As measured, La2O3 (C-form, Ia-3) has an optical gap of 5.6 eV (film, onset of strong absorption, UV absorption edge). We ran HSE06@PBE on La2O3 (P6/mmm, No. 191) (initialized in the P-62m phase) and found that its calculated smallest valence-to-conduction band gap at the same k-point is 3.533 eV.
We ran hybrid DFT (HSE06) on Hg2MgS2Se (I-4m2, No. 119) and found that its calculated smallest valence-to-conduction band gap at the same k-point is 1.169 eV.
Experimentally, CaS (NaCl type, Fm-3m) at ambient pressure has a smallest direct gap of 5.34 eV (single crystal, 2 K, direct gap at X point). We ran GW (G0W0@LDA) on rocksalt CaS (P = 2 GPa) and found that its calculated smallest valence-to-conduction band gap at the same k-point is 5.011 eV.
We ran GW (G0W0@PBE) on CaFBr (P4/nmm, No. 129) (in the CaFCl lattice) and found that its calculated smallest valence-to-conduction band gap at the same k-point is 7.452 eV.